Within DFT (r2SCAN), cleavage on the (001) plane of PtSi (space group Pnma) (MnP-type structure, axes b < a < c, cut between atomic planes 0.98 Å apart, with Si outermost on both sides) (remark: in r2SCAN the structure is unstable, or nearly so, even before it's strained) is found to have a rigid decohesion energy at an opening of 1.05 Å of 2.226 J/m², a rigid decohesion energy at an opening of 1.4 Å of 2.765 J/m², a rigid decohesion energy at an opening of 1.9 Å of 3.226 J/m², a rigid decohesion energy at an opening of 2.6 Å of 3.492 J/m², a rigid decohesion energy at an opening of 3.6 Å of 3.602 J/m² and a decohesion energy for complete rigid separation of 3.648 J/m². Within r²SCAN ΔSCF on r²SCAN+rVV10 geometries, a C atom (in C9H17HfN2; bonded to 3 H and N; one of 4 alike) of reacted HfCp(NMe2)3 (split into C9H17HfN2 (on Ge) and C2H6N (on Si)) on adsorbate-free (100) surface of Si0.5Ge0.5 with p(2×2)-ordered tilted dimers (0.82 nm⁻² coverage) (remark: not checked against measurements; one random arrangement of the alloy; other products may be lower) is found to have a ΔBE(C 1s) vs. C bonded to 3 H and 1 N in HfCp(NMe2)3(g) of 0.37 eV, an initial-state component of the C 1s chemical shift with respect to C with one N and 3 H neighbours in cyclopentadienyl tris(dimethylamino)hafnium vapour of 1.42 eV and a final-state contribution to the C 1s core-level shift relative to C bonded to 3 H and N in gas-phase HfCp(NMe2)3 of -1.05 eV. The reaction Cl* + H* → HCl(g) (recombinative desorption) at two bonded surface atoms (Ga-Cl and Sb-H) on otherwise clean GaSb(110) (1.58 nm² cell) was studied in rev-vdW-DF2//r²SCAN+rVV10 (remark: r2SCAN+rVV10 missed its lab check on barriers), where its Ea equals 1.12 eV and its energy barrier of the reverse surface reaction, from adsorbed products equals 0.39 eV. Within r²SCAN+rVV10//rev-vdW-DF2, Si2H6* → 2 SiH3* on Br-precovered, Si-terminated Mo3Si(110) (7.4 Br nm⁻²) (surface cell area 1.35 nm²) (remark: the same calculation in rev-vdW-DF2 missed its lab check on clean surfaces' barriers; the saddle has no imaginary mode on a rigid slab; the layer rearranges into a higher form than its reference, and a lower one may exist; the saddle is mainly another motion than the bond's breaking) is found to have an activation energy from the adsorbed reactant of 3.36 eV and a transition-state level on the energy profile, with the gas-phase reactant as zero of 3.05 eV. Si–Br bond rupture by F⁻(aq) in the post-halogen-etch silicon model cluster Si(SiH3)3–Br (1 M etchant, 3 more waters treated explicitly, associative channel) was studied in LC-ωPBE-D3(BJ)/SMD//B3LYP-D4 (remark: this method missed its lab check; the change with temperature is unreliable; rough, as its top isn't a saddle), where its log10 of the Eyring rate constant per bond (s⁻¹) at 80 °C and 1 M etchant equals 5.6. H2 adsorbed on Rh(211) precovered with 2.2 hfac per nm² (1.78 nm² cell, hfac: hexafluoroacetylacetonate) was studied in r²SCAN+rVV10//rev-vdW-DF2 (remark: the same calculation in rev-vdW-DF2 missed its lab check on clean surfaces; it may split as it lands; the search may have missed a lower arrangement of the layer; the slab's lower magnetic state isn't used), where its adsorption energy E_ads (negative = bound) equals -0.49 eV. The reaction NH3 → NH2* + H* (dissociative adsorption) on clean Cu(100) (1.01 nm² surface cell) was studied in transition-state theory on RPBE//r²SCAN+rVV10 (remark: r2SCAN+rVV10 missed its lab check on barriers), where its log10 of the gas-surface reaction rate in s⁻¹ per free site at a reactant gas pressure of 1 Torr and 100 °C equals -13.5, its log10 of the gas-surface reaction rate in s⁻¹ per free site at a reactant gas pressure of 1 Torr and 200 °C equals -10.2, its log10 of the gas-surface reaction rate in s⁻¹ per free site at a reactant gas pressure of 1 Torr and 300 °C equals -8.0, its log10 of the gas-surface reaction rate in s⁻¹ per free site at a reactant gas pressure of 1 Torr and 400 °C equals -6.4, its base-10 logarithm of the rate constant (s⁻¹) at 100 °C, with the adsorbed state as the initial state equals -6.8 and its base-10 logarithm of the rate constant (s⁻¹) at 200 °C, with the adsorbed state as the initial state equals -2.8. Mg at the Zr position adjacent to N at the O position (Mg_{Zr}–N_{O}) in monoclinic ZrO2 (lowest-energy configuration for each charge state) was studied in hybrid DFT (HSE06) (remark: its two charges lie on unlike sites or axes; not checked against measurements), where its (+/0) charge transition level above the VBM equals 2.39 eV, its shift per unit pressure of the (+1/0) defect level measured from the valence band edge, ET − EV equals -16 meV/GPa and its pressure derivative of the (+1/0) level depth below the conduction-band minimum equals 12 meV/GPa. An N atom (bonded to 2 H and C, and to Ga of the surface) of intact adsorbed aniline on pristine In0.5Ga0.5As(110) (0.69 nm⁻² coverage) was studied in PBEsol ΔSCF on r²SCAN+rVV10 geometries (remark: its lab check passed, but had no case like this; the alloy is an ordered stand-in), where its N 1s binding energy (referenced to the vacuum level of the adsorbate-free surface, calibrated to one measured line) equals 405.21 eV. Mg on In's site next to P on In's site in zinc-blende InP (space group F-43m) (charge -1, C1 symmetry, local vibrational mode: the 7th highest of 14 found about its light atoms, mostly of atoms other than the defect's P and Mg, in a phonon gap) was studied in DFT (r2SCAN) (remark: its lab check passed, but had no case like this; further local modes may be missing), where its harmonic isotopic frequency shift on replacing ²⁴Mg with ²⁶Mg at the defect's Mg site equals -0.3 cm^-1. A Ga atom (bonded to 4 O; 3.96 Å from the defect) at an O vacancy with one H 3.4 Å away (charge +1; as H on metal; the missing O was bonded to 2 Ga and 1 Zn; the metals nearest to the vacant site are Ga at 1.7 Å, Ga at 2.0 Å, Zn at 2.1 Å, Ga at 3.3 Å and Zn at 3.4 Å) in amorphous oxide of Ga and Zn in the atomic ratio 2:1 was studied in DFT (r2SCAN) (remark: such values missed their lab check; a learned potential made the glass), where its ⁷¹Ga quadrupole coupling C_Q (eQV_zz/h) equals 17.1 MHz and its asymmetry parameter η of the electric field gradient tensor equals 0.36. Within RPBE, Mo substituting for Si at the coincidence interface of C54 TiSi2(001) with Si-terminated 3C-SiC(111) (one solute atom per 0.59 nm², matched at 3:7 surface cells, rotated by 10.7°, SiC strained by 1.6% and 1%, with a the shortest axis and c the longest) (remark: the same calculation in r2SCAN missed its lab check; an idealized interface, with no sites tried inside the SiC) is found to have a solute-induced change in the work of separation per solute atom in the Rice-Wang model, solute on the TiSi2 side after fracture (negative = embrittling) of 0.68 eV.